First-principles data

Q: What does HSE06 give for VMnO<sub>3</sub> (Cmcm)?
A: The E<sub>g</sub>^HSE06 is 3.34 eV.

Task: estimate the HSE06 result for TaCrCo<sub>2</sub>O<sub>6</sub> (R3).
Answer: E<sub>g</sub>^HSE06 3.62 eV

Q: What does HSE06 give for Rb2FeO3 (C2/c)?
A: The E<sub>g</sub>^HSE06 is 2.17 eV.

Q: What does HSE06 give for Co<sub>2</sub>Cs<sub>3</sub>O<sub>5</sub> (Cm)?
A: The E<sub>g</sub>^HSE06 is 2.69 eV.